DFT results

| compound | symmetry | case | method | result |
|---|---|---|---|---|
| TaNb5Mo6Al4 | C2 | +2.4% biaxial strain in the (001) plane | r2SCAN | elastic strain energy 22.11 meV per atom; mean in-plane normal stress in the tension-positive convention 8.917 GPa |
| ZrGe2SiO8 | C2 | -1.5% biaxial strain in the (001) plane | rigid-ion Morse (force field) | elastic strain energy 0.292 meV per atom; mean in-plane normal stress in the tension-positive convention -0.142 GPa |
| ordered Mo0.5W0.5S2 | P-6m2 | -1% isotropic strain within the (0001) plane | PBE+D3(BJ) | elastic strain energy 3.441 meV per atom; mean in-plane normal stress in the tension-positive convention -3.048 GPa |
| SnHfSiO6 | P2 | -2% isotropic strain within the (001) plane | PBE | elastic strain energy 4.633 meV per atom; mean in-plane normal stress in the tension-positive convention -1.665 GPa |
| LaCuOSe | P4/nmm | uniaxial [100] strain of -1% | MACE-MPA-0+D3(BJ) (machine-learned potential) | elastic strain energy 0.654 meV per atom; uniaxial stress (+ tensile, − compressive) -1.209 GPa |
| SnGa4Se7 | Pc | +1% [001] uniaxial strain, lateral dimensions fixed | r2SCAN | elastic strain energy 0.376 meV per atom; uniaxial stress (+ tensile, − compressive) 0.572 GPa |
| CuInSe2 | P-4m2 | +3% uniaxial strain along [001] | r2SCAN | elastic strain energy 2.503 meV per atom; uniaxial stress (+ tensile, − compressive) 1.214 GPa |
| CsYCdSe3 | Cmcm | +1% isotropic strain within the (010) plane | PBE | elastic strain energy 1.180 meV per atom; mean in-plane normal stress in the tension-positive convention 0.638 GPa |
| PbTiO3 | P4mm | (001) biaxial strain, ε∥ = +3.6%, ε⊥ = 0 | r2SCAN | elastic strain energy 31.18 meV per atom; mean in-plane normal stress in the tension-positive convention 10.16 GPa |
| ordered Ge0.625Si0.375 | P3m1 | +2% isotropic strain within the (0001) plane | PBE | elastic strain energy 9.270 meV per atom; mean in-plane normal stress in the tension-positive convention 3.189 GPa |
| hexagonal-diamond Ge | P63/mmc | +1.2% isotropic strain within the (0001) plane | GFN1-xTB (tight binding) | elastic strain energy 3.027 meV per atom; mean in-plane normal stress in the tension-positive convention 1.650 GPa |
| L10 NiCu | P4/mmm | uniaxial [110] strain of +1% | MEAM (force field) | elastic strain energy 0.387 meV per atom; uniaxial stress (+ tensile, − compressive) 1.104 GPa |
| WMoSe2Te2 | P-6m2 | uniaxial [11-20] strain of +2% | rev-vdW-DF2 | elastic strain energy 3.889 meV per atom; uniaxial stress (+ tensile, − compressive) 2.705 GPa |
| WMoS2Se2 | P3m1 | +1% isotropic strain within the (0001) plane | PET-OMat-S+D3(BJ) (machine-learned potential) | elastic strain energy 2.778 meV per atom; mean in-plane normal stress in the tension-positive convention 2.368 GPa |
| Ti3PtSi4 | Pm | +0.75% isotropic strain within the (010) plane | PET-OMAD-S (machine-learned potential) | elastic strain energy 1.295 meV per atom; mean in-plane normal stress in the tension-positive convention 1.710 GPa |
| Hf2TaNbC4 | C2/m | -3% isotropic strain within the (001) plane | MACE-MPA-0 (machine-learned potential) | elastic strain energy 50.20 meV per atom; mean in-plane normal stress in the tension-positive convention -23.77 GPa |